Task: estimate the GGA-PBEsol result for the scandium vanadium oxide Sc3VO6 [R3].
Answer: bulk modulus K 195 GPa

Task: estimate the GGA-PBEsol result for Lu2AgSn [Fm-3m].
Answer: bulk modulus K 78 GPa

Task: estimate the MACE-MPA-0 (machine-learned potential) result for the magnesium osmium oxide MgOsO4 [Pnc2].
Answer: bulk modulus K 130 GPa

Task: estimate the GGA-PBEsol result for MgBeSi2As4 [I-4].
Answer: bulk modulus K 71 GPa